Calculated properties

| Crystal | Symmetry | Case | Theory | Remark | Result |
|---|---|---|---|---|---|
| CdK2GeSe4(100) | I-4, no. 82 | 3.8 Å thick | DFT-PBEsol | - | surface energy σ 0.26 J/m2 |
| Ta3Si | I-4 | (100) surface, 10.2 Å film | TASK | - | work function φ 3.68 eV |
| ZnO | Pbca | - | DFT-r2SCAN | - | unit cell dimension a 5.454 Å; cell parameter along the b axis 6.427 Å; lattice parameter c 5.640 Å |
| L12 TaCo3 | Pm-3m | Mg substituting for Ta, 1 in 8 | PET-OMAD-S (machine-learned potential) | - | ΔE_sub 2.19 eV |
| Ni2ZrSi2 | I4/mmm, no. 139 | - | r²SCAN+SOC | - | average DOS within approximately ±0.4 eV of the Fermi level 0.582 states/eV per atom |
| Ga2ZnAu2 | P6_3/mmc, no. 194 | Cu-for-Au substitution (Cu_Au), substitution level 1/12 | DFT-HSE06 | - | average DOS within approximately ±0.4 eV of the Fermi level 0.322 states/eV per atom |
| Zn3Hg3CdTe7 | R3m, no. 160 | neutral Hg on the Zn site (Hg_Zn) (site 3 of 3), 42-atom supercell | DFT-HSE06 | - | mean radial displacement of the defect's first coordination shell (positive outward) 0.133 Å; largest displacement of a host atom 0.142 Å |
| SnCoNa2O4 | P2/m, no. 10 | Sb-for-Sn substitution (Sb_Sn), substitution level 1/4 | DFT-r2SCAN | - | total spin magnetic moment of the cell 11.06 Bohr magnetons; maximum atom-resolved spin moment 2.494 Bohr magnetons |
| Ag2CaS2(11-20) | P-3m1, no. 164 | 6.2 Å thick | DFT (LDA) | - | E_vac − E_VBM 5.07 eV |
| Ti2V5W5 | P3m1 | neutral Ti vacancy (14-fold site), 36-atom cell | HISS | - | average DOS within approximately ±0.4 eV of the Fermi level 0.802 states/eV per atom |
| CuRh3Ti2 | P-3m1, no. 164 | neutral Ti on the Cu site (Ti_Cu), 36-atom supercell | DFT-HSE06 | - | average DOS within approximately ±0.4 eV of the Fermi level 0.422 states/eV per atom |
| MoCsO3 | P2_1/m, no. 11 | - | r²SCAN+rVV10 | doubtful: it includes the strain energy of another functional's geometry | formation enthalpy -2.21 eV atom⁻¹ |
| Ti3Rh2NiGaAl2 | Amm2 | Nb substituting for Ti (site 1 of 2), 11.1% Nb | TM | - | average DOS within approximately ±0.4 eV of the Fermi level 0.547 states/eV per atom |
| Mg2LaZn2 | I4/mmm | (100) surface, 4.3 Å film | DFT-PBEsol | - | average DOS within approximately ±0.2 eV of the Fermi level 1.032 states/eV per atom |
| InZrTe(100) | I4/mmm, no. 139 | 6.0 Å thick | GAM | - | work function φ 4.02 eV |
| Zn4Cu3La2Mg | P-4m2, no. 115 | neutral Cu on the Mg site (Cu_Mg), pure-element reservoirs, 40-atom supercell | r²SCAN+SOC | doubtful: it includes the strain energy of another functional's geometry | energy of formation 0.15 eV |
| Ge5SSe3Te(11-20) | R3m, no. 160 | 4.0 Å thick | BLYP | - | calculated E_g (direct) 1.044 eV |
| Mg2Pd4Sn3 | C2/m | (110) surface, 7.8 Å film | DFT-r2SCAN | - | surface energy σ 0.96 J/m2 |
| CuIrZr(100) | Cmcm, no. 63 | 8.4 Å thick | r²SCAN+SOC | - | average DOS within approximately ±0.2 eV of the Fermi level 0.602 states/eV per atom |
| Al4CuPt3Ca2 | P-4m2, no. 115 | - | MS-PBEl | - | average DOS within approximately ±0.4 eV of the Fermi level 0.479 states/eV per atom |
| CrRbS2O8 | P-3, no. 147 | Se-for-S substitution (Se_S), substitution level 1/6 | DFT-PBEsol | - | total spin magnetic moment of the cell 9 Bohr magnetons; maximum atom-resolved spin moment 2.479 Bohr magnetons |
| rock-salt uranium monoantimonide | - | neutral native Sb interstitial (Sb_i), 32-atom cell, Sb-rich growth conditions | DFT-r2SCAN | doubtful: it includes the strain energy of another functional's geometry | energy of formation 2.30 eV |
| Cd3Mg3S4Te2 | Pm, no. 6 | neutral missing Te atom (v_Te) (site 1 of 2), pure-element reservoirs, 48-atom supercell | DFT-HSE06 | - | energy of formation 2.30 eV |
| tellurium | P2_12_12_1, no. 19 | Bi on a lattice site (Bi_Te) (site 2 of 4), substitution level 1/32 | optPBE-vdW | doubtful: it includes the strain energy of another functional's geometry | ΔE_sub 0.24 eV |